Calculated properties

[r²SCAN+U+rVV10] orthorhombic Mn2CrI6 (Pnnm, no. 58): total magnetic moment per atom = 0.0 μ_B/atom
[GGA-PBE] NaScTe2 (R-3m): total magnetic moment per atom = 0.0 μ_B/atom
[GGA-PBE] trigonal TiTa2V6 (P-3m1, no. 164): total magnetic moment per atom = 0.0 μ_B/atom
[r²SCAN] orthorhombic BaYbCdSb2 (Cmc2_1, no. 36): total magnetic moment per atom = 0.0 μ_B/atom
[r²SCAN+rVV10] triclinic VO(PO4) (P-1, no. 2): total magnetic moment per atom = 0.0 μ_B/atom
[r²SCAN] monoclinic Y2Si2O7 (P2_1/m, no. 11): total magnetic moment per atom = 0.0 μ_B/atom
[r²SCAN+U] orthorhombic LiVF3 (Pmn2_1, no. 31): total magnetic moment per atom = 0.0 μ_B/atom
[r²SCAN+U] monoclinic FeNbV2O8 (P2/m, no. 10) (remark: the magnetic order is undecided): total magnetic moment per atom = 0.2 μ_B/atom